DFT results

Formula	Symmetry	System	Method	Remark	Result	measured
Zr3Si2	-	thin (100)-oriented layer, about 11 Å thick, with As for the outermost Si	WC	-	near-Fermi-level density of states (DOS, window half-width ≈ 0.2 eV) 1.002 states/eV per atom	-
9R-zinc sulfide	No. 160	gallium replacing zinc (site 2 of 3), 16.7% Ga	DFT-PBE	-	length of lattice vector a 3.868 angstrom; c-axis lattice parameter 29.03 angstrom; average distance from the impurity site to the 4 nearest atoms 2.494 angstrom; change in average atomic volume 3.798 %	-
CuPt-ordered InGaAs2	No. 160	(11-20) surface, 10.4 Å film	DFT-PBEsol	-	VBM depth below vacuum 4.9 eV	-
AuCuSn2	No. 187	(11-20) surface, 10.6 Å film	DFT (r2SCAN)	doubtful	near-Fermi-level density of states (DOS, window half-width ≈ 0.2 eV) 0.368 states/eV per atom	-
Ta2TiC3	No. 139	-	DFT-PBEsol	-	length of lattice vector a 3.115 angstrom; c-axis lattice parameter 13.18 angstrom	-
AlIn3	No. 221	-	TPSS	-	formation energy from the elements 0.1 eV atom⁻¹	-
Se (selenium)	No. 152	neutral native selenium interstitial, 27-atom cell, from the pure elements	PET-OMAD-S+D3(BJ) (machine-learned potential)	-	ΔEf 2.3 eV	-
SnGeSi4O12	C2	-	DFT-PBEsol	-	effective mass of electrons 0.61 mₑ	-
ScHfFe4	No. 216	neutral scandium antisite on the iron site, 24-atom cell, from the pure elements	MACE-MPA-0 (machine-learned potential)	-	ΔEf 2.0 eV	-
Mg2CdZnO4	No. 156	-	DFT-PBE	-	calculated largest energy gap near the Fermi level 1.017 eV; calculated energy separation between the highest filled and lowest empty states 1.017 eV	-
simple cubic germanium	-	-	DFT-PBEsol	-	near-Fermi-level density of states (DOS, window half-width ≈ 0.2 eV) 0.460 states/eV per atom; average Fermi velocity 14.24 10⁵ m/s	-
delafossite InCuO2	R-3m	(10-10) surface, 3.9 Å film	DFT-PBE	-	work function φ 5.6 eV	-
Al5InN6	P31m	-	HSE06@PBE	-	calculated VBM–CBM gap 4.2 eV	-
SrCaPBr	No. 123	(110) surface, 9.2 Å film	hybrid DFT (HSE06)	-	calculated VBM–CBM gap 1.3 eV	-
cubic sodium bismuthide	-	germanium replacing bismuth, 1 in 8	DFT (r2SCAN)	-	total spin moment per cell 1 μB; largest atomic spin magnetic moment 0.238 μB	-
alpha-silicon nitride	-	-	DFT-PBE	-	length of lattice vector a 7.834 angstrom; c-axis lattice parameter 5.679 angstrom	a = 7.748, c = 5.618 Å (α, 298 K)
CdSnTe3	No. 160	(11-20) surface, 8.8 Å film	PET-OMat-S (machine-learned potential)	-	specific surface energy 0.0 J m-2	-
HfNbO4	No. 88	(001) surface, 5.2 Å film	DFT-PBE	-	work function φ 3.7 eV	-
hcp scandium	No. 194	(10-10) surface, 14.4 Å film	SevenNet-l3i5 (machine-learned potential)	-	specific surface energy 1.2 J m-2	-
D022 niobium trialuminide	-	(100) surface, 5.7 Å film	optB88-vdW	doubtful: it includes the strain energy of another functional's geometry	specific surface energy 2.1 J m-2	-
NiS	Fm-3m	(001) surface, 18.6 Å film	DFT (LDA)	-	near-Fermi-level density of states (DOS, window half-width ≈ 0.2 eV) 0.764 states/eV per atom	-
Ta2W3Mo	No. 35	(010) surface, 6.8 Å film	DFT-PBEsol	-	near-Fermi-level density of states (DOS, window half-width ≈ 0.2 eV) 0.880 states/eV per atom	-
SrCaCu3O5	No. 44	-	DFT-PBEsol	-	formation energy from the elements -1.5 eV atom⁻¹	-
SnPtS4	No. 10	2D sheet, 2 layers	PBE+D3(BJ)	-	calculated VBM–CBM gap 1.2 eV	-
carobbiite (potassium fluoride)	-	(001) surface, 16.3 Å film	DFT-PBE	-	VBM depth below vacuum 6.0 eV	KF (Fm-3m): ionisation energy = 10.44 eV (photoelectric threshold)
HfSSe	No. 8	2D sheet, 1 layer	PBE+D3(BJ)	-	directionally averaged hole effective mass (harmonic mean) 0.194 mₑ	-
fluorite-type lutetium dihydride	-	neutral native hydrogen interstitial, 24-atom cell, H-rich	DFT-PBE	doubtful: it includes the strain energy of another functional's geometry	ΔEf -0.3 eV	-
AlAs (aluminum arsenide)	-	thin (10-10)-oriented layer, about 14 Å thick	DFT-PBEsol	-	length of lattice vector a 4.009 angstrom; lattice constant b 6.598 angstrom; mean distance to the closest neighbouring atom 2.433 angstrom; thickness between the outermost atoms 12.08 angstrom	-
La2Ru6Si3Ge	No. 187	-	DFT-PBEsol	-	mass per unit volume 8.693 g/cm3; mean distance to the closest neighbouring atom 2.558 angstrom; length of lattice vector a 5.603 angstrom; c-axis lattice parameter 7.314 angstrom; mean Ge–neighbor distance (6 nearest neighbors) 2.472 angstrom; mean Si–neighbor distance (6 nearest neighbors) 2.431 angstrom	-
SrSnO3 (strontium stannate)	No. 74	-	SevenNet-l3i5 (machine-learned potential)	-	formation energy from the elements -2.2 eV atom⁻¹	-
CoFe	-	thin (110)-oriented layer, about 10 Å thick, with Al for the outermost Fe	DFT-PBEsol	-	near-Fermi-level density of states (DOS, window half-width ≈ 0.2 eV) 0.581 states/eV per atom; near-EF spin polarization -28.02 %; largest atomic spin magnetic moment 2.730 μB	-
GaBN2	No. 156	(11-20) surface, 4.3 Å film	r2SCAN+rVV10	-	VBM depth below vacuum 5.4 eV	-